DFT results

HSE06 predicts that Ba$_{2}$Rh$_{2}$Zn (R$\bar{3}$m) has an enthalpy of formation of -0.4 eV atom⁻¹. WC gives Pb$_{2}$FeNbO$_{6}$ (Fm$\bar{3}$m) (remark: not the ground state; doubtful: it includes the strain energy of another functional's geometry) an enthalpy of formation of -1.7 eV atom⁻¹. LAK predicts that Ti$_{6}$AgAu (Pm$\bar{3}$) has an enthalpy of formation of -0.1 eV atom⁻¹. PBEsol predicts that HfSiSe (P4/nmm) has an enthalpy of formation of -1.1 eV atom⁻¹.